Computed values

Q: What does ωB97X-D3(BJ) give for an intermediate of the gas-phase ligand exchange HfF4 + SnCl4 → HfClF3 + SnCl3F (singlet, with both the old and the new bonds)?
A: The r(Sn–F) for the bond made in the reaction is 2.39 Å and the Mayer bond order (MBO) of the Sn–F bond created during the reaction is 0.21.